{"compound": "MnScGe", "space_group": "I4/mmm", "system": "Y atom occupying a Sc lattice site, 1 out of 10", "method": "PBEsol", "electronic density of states near the Fermi level (within about 0.4 eV) [states/eV per atom]": 0.895, "spin polarization ratio near the Fermi energy [%]": -22.24, "total spin magnetic moment of the cell [Bohr magnetons]": 15.71, "largest single-site spin moment (m_max) [Bohr magnetons]": 1.929}
{"compound": "Ir2HfY", "space_group": "Immm", "method": "r2SCAN", "volume per atom [Å³/atom]": 18.6}
{"compound": "LaLu2NiAl3Ge2", "space_group": "Amm2", "method": "PET-OMat-S (machine-learned potential)", "G_H [GPa]": 55.22, "isotropic Young's modulus in the Voigt–Reuss–Hill (VRH) scheme [GPa]": 135.6, "maximum zone-centre phonon frequency ω_max of the modelled cell [cm^-1]": 320.1, "mixing energy relative to Lu3NiAl3Ge2 and La3NiAl3Ge2 in the P-62m structure [meV atom⁻¹]": 11.82, "Poisson's ratio ν_H in the Hill approximation": 0.227, "longitudinal sound velocity v_l (polycrystalline) [km s⁻¹]": 4.651}
{"compound": "Ba2RuRhGe2", "space_group": "P-4m2", "system": "neutral Rh vacancy, 24-atom cell", "method": "r2SCAN", "electronic density of states near the Fermi level (within about 0.4 eV) [states/eV per atom]": 0.597}